Computed values

Task: estimate the DD-RSH-CAM result for half-Heusler SnCoTa.
Answer: theoretical band gap 1.1 eV

Task: estimate the LDA result for zirconium palladium antimonide (Zr2PdSb3) [P-4m2].
Answer: theoretical band gap 0.0 eV

Q: What does PBEsol0 give for Ge3Se2Te [C2/c]?
A: The theoretical band gap is 1.0 eV.

Task: estimate the GGA-PBEsol result for manganese titanium fluoride (MnTiF6) [Fm-3m] (uniaxial strain ε = +2% along [111]).
Answer: theoretical band gap 1.1 eV

Q: What does HSE06 give for tantalum niobium phosphide (TaNb2P3) [I41md]?
A: The theoretical band gap is 0.0 eV.

Task: estimate the GGA-PBEsol result for Dy2CuAu [Fm-3m] (+3% shear strain between [110] and [001]).
Answer: theoretical band gap 0.0 eV

Task: estimate the GGA-PBEsol result for yttrium scandium phosphide (Y3ScP4) [Pm-3m].
Answer: theoretical band gap 0.0 eV

Q: What does r²SCAN+SOC give for the Mg-Pd-Ga-Al compound Mg3PdGa2Al3 [P-62m]?
A: The theoretical band gap is 0.0 eV.

Task: estimate the HSE06 result for lanthanum indium fluoride (LaInF6) [Fm-3m] (+2% equibiaxial strain in (001), other strain components zero).
Answer: theoretical band gap 8.0 eV

Task: estimate the TASK result for gallium aluminum arsenide (Ga3AlAs4) [Pm].
Answer: theoretical band gap 1.7 eV
As measured, Ga0.75Al0.25As (alloy, F-43m) has a band gap of 1.81 eV (film, 300 K, direct, reflectivity).

Q: What does HSE06 give for InCd2NaSe2S2 [Fmm2]?
A: The theoretical band gap is 2.2 eV.

Task: estimate the LDA result for Ba2MgCdPt4In2 [C222].
Answer: theoretical band gap 0.0 eV

Task: estimate the HSE06 result for L21 Fe2MnSi (+3.6% [110]/[001] shear strain).
Answer: theoretical band gap 0.0 eV

Task: estimate the GW (G₀W₀@PBEsol) result for In4Al3P6Sb [Cm].
Answer: theoretical band gap 1.7 eV

Q: What does DD-RSH-CAM give for Ba2SH2 [I4/mmm]?
A: The theoretical band gap is 3.9 eV.

Q: What does M06-SX give for NaBiSe2 [R3m]?
A: The theoretical band gap is 1.7 eV.

Task: estimate the HSE06 result for Hg3Cd2S3Se2 [Imm2] (+1.2% biaxial strain parallel to (001)).
Answer: theoretical band gap 0.7 eV

Q: What does r²SCAN0+SOC give for CdPb4STe4 [R-3m] (uniaxial strain ε = +3% along [1-100])?
A: The theoretical band gap is 1.1 eV.

Task: estimate the HSE06 result for La2TeSeH2 [P-6m2].
Answer: theoretical band gap 2.5 eV

Task: estimate the HSE06+D3 result for Ga2TeS [P63mc] (at 4 GPa).
Answer: theoretical band gap 1.1 eV

Q: What does HSE06 give for Ta2Nb3VAsP5 [Cm]?
A: The theoretical band gap is 0.0 eV.

Task: estimate the r²SCAN result for B8 AlAs.
Answer: theoretical band gap 0.0 eV
As measured, AlAs (cubic, F-43m) has a band gap of 2.16 eV (indirect).

Task: estimate the HSE06 result for fluorite-type In2Pt (-1.2% biaxial strain parallel to (111)).
Answer: theoretical band gap 0.0 eV

Task: estimate the HSE06 result for copper phosphide (Cu3P) [P6322].
Answer: theoretical band gap 0.0 eV